Calculated properties

Task: estimate the rev-vdW-DF2 result for N(CH₃)₂* + O* → CH₃NCH₂* + OH* on Cu(111) (remark: this method missed its lab check).
Answer: activation energy relative to the separately adsorbed reactants 0.78 eV

Task: estimate the HSE06 on r2SCAN geometries result for an O atom (of a hydroxyl; neighbours Ga at 2.02 Å (which has 3 O), In at 2.19 Å (5 O), In at 2.29 Å (7 O); H at 1.043 Å; 1.04 Å from the defect) at interstitial H (charge -1; as a hydroxyl; nearest metals Ga at 2.4 Å, In at 2.7 Å, In at 2.7 Å, In at 2.8 Å and In at 2.8 Å) in amorphous multicomponent oxide with In, Ga and Zn cations in a mole ratio of 2:1:1 (remark: such values missed their lab check; a learned potential made the glass; metals trap two of the electrons, and in HSE06 such forms are almost never as stable as charge +1).
Answer: ¹⁷O C_Q 3.15 MHz and η (EFG) 0.60

Task: estimate the scalar-relativistic Hartree-Fock result for a pair of neutral Ar and Se atoms in vacuum (head-on impact, CM-frame energies, lowest electronic state obtained) (remark: not checked against measurements).
Answer: distance of closest approach at 1000 eV 0.528 Å and distance of closest approach at 3000 eV 0.3538 Å

Task: estimate the PBEsol on HSE06 geometries result for a V(Ga)-B(Ga) pair in wurtzite gallium nitride (charge -2, spin 1/2, about C1 symmetry, nucleus: N with 1 B at 1.60 Å and 2 Ga at 1.99 to 2.00 Å, with the most spin).
Answer: isotropic hyperfine parameter A_iso of ¹⁴N 21.0 MHz, ¹⁴N anisotropic hyperfine constant b (A∥ = a + 2b) 28.2 MHz, ¹⁴N nuclear quadrupole coupling constant 1.66 MHz and Voronoi atomic spin population ρ 0.609 electrons

Task: estimate the scalar-relativistic r2SCAN result for a pair of neutral Rh and Re atoms in vacuum (lowest electronic state found, interaction energy divided by the bare nuclear Coulomb repulsion) (remark: not checked against measurements).
Answer: Coulomb screening function at an internuclear distance of 0.4 Å 0.0628, Coulomb screening function at an internuclear distance of 0.45 Å 0.0489, Coulomb screening function at an internuclear distance of 0.5 Å 0.0384, Coulomb screening function at an internuclear distance of 0.6 Å 0.0247, Coulomb screening function at an internuclear distance of 0.7 Å 0.0165 and Coulomb screening function at an internuclear distance of 0.8 Å 0.0109

Q: What does r2SCAN give for an O atom (bonded to 1 In, 1 Ga and 2 Zn; 3.51 Å from the defect) at interstitial H (charge +1; as a hydroxyl; nearest metals In at 2.6 Å, In at 2.6 Å, Ga at 2.8 Å, Zn at 3.1 Å and In at 3.1 Å) in a-InGaZnO₄ at a low density of 5.53 g/cm³ (remark: such values missed their lab check; a learned potential made the glass; includes a lasting rearrangement of the glass)?
A: The ¹⁷O C_Q is 3.15 MHz and the η (EFG) is 0.88.

Task: estimate the r2SCAN+rVV10 result for the reaction Mg* + F* + Sn(acac)2(g) → Mg(acac)* + SnF(acac)(g) at a top Mg atom (originally bonded to 5 F) on MgF₂(110) slab (simulation cell with a 1.58 nm² cross-section parallel to the surface) (remark: not checked against measurements).
Answer: energy change on ligand uptake -0.57 eV

Q: What does RPBE ΔSCF on r2SCAN+rVV10 geometries give for a C atom (bonded to 3 H and C; one of 2 alike) of intact adsorbed Ru(EtCp)2 on Ru(0001)-p(2×2)-O (θ = 1/4, hcp sites) (surface coverage 0.99 nm⁻²) (remark: its lab check passed, but had no case like this; the hole is probably overscreened in this small cell)?
A: The C 1s binding energy (referenced to the Fermi level, calibrated to one measured line) is 284.95 eV.

Task: estimate the ωB97M-V//ωB97X-D3(BJ) result for the gas-phase reaction CH3C(O)OH + SiH(NH2)3 → H2 + Si(NH2)3(OC(O)(CH3)) (second reactant: a molecular model of a hydride on nitride; surface modeled: silicon nitride) (remark: not checked against measurements).
Answer: H(products) − H(reactants) at 298 K -110.4 kJ/mol, Gibbs free energy change for the reaction at 100 °C and 1 bar -88.1 kJ/mol, Gibbs free energy change for the reaction at 200 °C and 1 bar -82.0 kJ/mol, Gibbs free energy change for the reaction at 300 °C and 1 bar -76.3 kJ/mol and Gibbs free energy change for the reaction at 400 °C and 1 bar -70.7 kJ/mol

Task: estimate the HSE06-D3(BJ) on r2SCAN+rVV10 geometries result for the ML BN/ML Al₂Se₃ vdW heterostructure (Al₂Se₃ in the polar α-In₂Se₃ phase) (√7×√7 on √3×√3 cells, rotated by 11°, the polar layer strained to fit, as the polar layer's dipole switches from away from BN to toward it) (remark: not checked against measurements).
Answer: (E_final − E_initial)/A 0.53 meV/Å^2 and change in electrostatic potential difference (top vacuum minus bottom vacuum) 3.772 V

Q: What does r2SCAN+rVV10 give for Hf(NO3)4 adsorbed on amorphous SiO₂ with 4.1 OH per 100 Å² of surface (cell footprint 1.45 nm²) (remark: one patch of a glass that a learned potential made; the slab has a lower form)?
A: The shift in the slab cell's dipole moment caused by adsorption (positive end towards vacuum counted as positive) is -0.41 e Å, the zero-point energy correction to the adsorption energy is 0.08 eV and the entropy of adsorption in the harmonic approximation at 250 °C and 1 bar is -246 J/(mol K).

Task: estimate the DD-PBE0 on HSE06 geometries result for Sb on Si's site next to interstitial C in diamond cubic Si (space group Fd-3m) (charge +2, spin 1/2, about Cs symmetry, nucleus: Si with 1 C at 1.77 Å and 2 Si at 2.29 Å, 1.77 Å from the atom with the most spin).
Answer: Voronoi atomic spin population ρ 0.010 electrons

Task: estimate the r2SCAN+rVV10 result for the reaction Sr-O + H2O → Sr-OH + H-O of one molecule with one Sr-O bond in non-crystalline SrTiO₃ (for cleavage of one typical Sr–O bond of length 2.59 Å, Sr center bound to 7 O, departing O bound to 1 Ti and 3 Sr, angles at O of 89°, 97° and 110° to the bond) (remark: this method missed its lab check on reaction energies; a learned potential made the glass; other bonds change too; the search is unsure in glasses with a metal; the attacked bond doesn't fully break).
Answer: ΔG_rxn (25 °C, each gas at 1 bar) 0.58 eV, ΔG_rxn (400 °C, each gas at 1 bar) 1.21 eV and ΔG_rxn (900 °C, each gas at 1 bar) 2.02 eV

Q: What does HISS give for an interstitial O2 molecule in amorphous In-Zn oxide (In:Zn = 1:2) (remark: a learned potential made the glass; not checked against measurements, and a related check on crystals missed)?
A: The standard deviation of the transition level ε(0/-2) over void-adjacent sites is 0.13 eV, the standard deviation of the transition level ε(0/-1) over void-adjacent sites is 0.22 eV and the standard deviation of the transition level ε(-1/-2) over void-adjacent sites is 0.31 eV.

Task: estimate the r2SCAN + T-matrix and Boltzmann transport result for Nb on Al's site in α-Al2O3 (space group R-3c) (charge +2, no free-carrier scattering, 1e20 defects/cm³, averaged over directions) (remark: this method missed its lab check on dopants that give free carriers; the defect's scattering is probably a little low; may not be converged in the phonon mesh).
Answer: κ_L (300 K, defect IFC perturbation only) 32.2 W/m-K

Task: estimate the B2GP-PLYP-D3(BJ)//ωB97X-D3(BJ) result for the gas-phase dissociative ionization e⁻ + AlF3(CO) → AlF3 + CO⁺ + 2 e⁻ (remark: not checked against measurements).
Answer: thermochemical threshold at 0 K 14.63 eV

Task: estimate the LDA result for an antiparallel bilayer of SnS2 on ZrS2 in AbC CbA stacking (registry given bottom first, anions in caps, strained to a shared lattice constant a) (remark: not checked against measurements).
Answer: energy difference relative to the AbC AcB stacking configuration 72.76 meV per unit cell, interlayer separation measured between the facing planes of atoms 3.439 Å and potential step (top vacuum minus bottom vacuum) 139.5 mV

Task: estimate the r2SCAN result for an O atom (bonded to 2 In, 1 Ga and 1 Zn; to 2 In and 1 Ga without the defect; 2.77 Å from the defect) at interstitial H (charge +1; as a hydroxyl; nearest metals Zn at 2.5 Å, In at 2.7 Å, Zn at 2.7 Å, In at 2.8 Å and Zn at 2.8 Å) in amorphous multicomponent oxide with In, Ga and Zn cations in a mole ratio of 3:1:1 (remark: such values missed their lab check; a learned potential made the glass).
Answer: ¹⁷O C_Q 2.86 MHz and η (EFG) 0.48

Task: estimate the r2SCAN result for Hf_Re at the (0001) I2 stacking fault in Re (rhenium) (space group P6₃/mmc, No. 194).
Answer: Bader charge on Hf at the site closest to the fault plane 1.57 e, nearest-neighbor distance of Hf on the site nearest the fault plane 2.833 Å, Bader charge of Hf far from the fault 1.55 e, shortest bond length of Hf in the bulk-like region away from the fault 2.819 Å and relaxation volume at a bulk-like site far from the fault plane 6.2 Å³

Q: What does scalar-relativistic r2SCAN give for a pair of neutral V and Fe atoms in vacuum (pair energy minus the sum of the isolated-atom energies, lowest state found) (remark: not checked against measurements)?
A: The interatomic potential at 0.2 Å is 11050.8 eV, the interatomic potential at 0.25 Å is 6736.4 eV, the interatomic potential at 0.3 Å is 4307.3 eV, the interatomic potential at 0.35 Å is 2896.0 eV, the interatomic potential at 0.4 Å is 2042.0 eV and the interatomic potential at 0.45 Å is 1487.6 eV.

Task: estimate the HSE06 on r2SCAN geometries result for an O atom (bonded to 3 In and 1 Zn at 2.09 to 2.39 Å) in amorphous In-Ga-Zn oxide (In:Ga:Zn = 2:1:3) (defect-free, quenched sample 2) (remark: such values missed their lab check; a learned potential made the glass).
Answer: ¹⁷O C_Q -3.70 MHz

Q: What does r2SCAN+rVV10 with PBEsol's Born charges and ε∞ give for the perovskite compound BaTiO₃ ((001) film clamped to the lattice of SrMoO3, space group Cm, pseudocubic axes a ≤ b, single domain at 0 K and fixed strain) (remark: this method missed its lab check; the cell is polar, so this may be a frozen ferroelectric's response; r2SCAN+rVV10 missed a lab check of how strain shifts anatase's soft mode)?
A: The out-of-plane induced polarization at 1 MV/cm (softer sense) is 2.49 μC cm⁻² and the energy density ∫E dP on charging to 1 MV/cm in the softer of the two out-of-plane directions is 1.25 J/cm³.

Task: estimate the scalar-relativistic CCSD(T) result for a pair of neutral Kr and Re atoms in vacuum (pair energy minus the sum of the isolated-atom energies, lowest state found) (remark: not checked against measurements; lacks spin-orbit coupling, which matters here).
Answer: interatomic potential at 3 Å 0.314 eV, interatomic potential at 3.25 Å 0.145 eV, interatomic potential at 3.5 Å 0.054 eV and interatomic potential at 3.75 Å 0.009 eV

Q: What does scalar-relativistic r2SCAN give for a pair of neutral Ti and Tl atoms in vacuum (lowest electronic state found, interaction energy divided by the bare nuclear Coulomb repulsion) (remark: not checked against measurements)?
A: The Coulomb screening function at an internuclear distance of 0.7 Å is 0.0206, the Coulomb screening function at an internuclear distance of 0.8 Å is 0.0141 and the Coulomb screening function at an internuclear distance of 0.9 Å is 0.00984.